Calculated properties

At the r²SCAN level, the hcp Ru(0001) / 7.1 Cl atoms per nm² / fcc Rh(111) junction (lowest layer listed first, strain within 0.3%, close-packed rows parallel) (remark: an idealized interface) shows an electrons lost per unit area by the Cl (Bader analysis, negative if gained) of -3.3 e/nm².

At the r²SCAN level, the C40 NbSi2(0001)/C40 NbSi2(0001) interface with 6.7 × 10¹⁴ Cl atoms/cm² (written bottom/top, parallel close-packed rows) (remark: an idealized interface) shows an electrons lost per unit area by the Cl (Bader analysis, negative if gained) of -4.4 e/nm².